First-principles data

Q: What does PBEsol give for As substituting for P (site 3 of 3) in SrPt4P6 [C2/c] (1 in 24)?
A: The substitutional energy is 0.47 eV.